CSi3Ge4 in R3m by LAK -> density of states N(E) averaged over approximately E_F ± 0.2 eV 0.040 states/eV per atom
rutile ruthenium(IV) oxide, +3% equibiaxial strain in (110) by HSE06 -> density of states N(E) averaged over approximately E_F ± 0.2 eV 0.178 states/eV per atom, strain energy 38.99 meV atom⁻¹, average in-plane stress (tensile positive) 19.22 GPa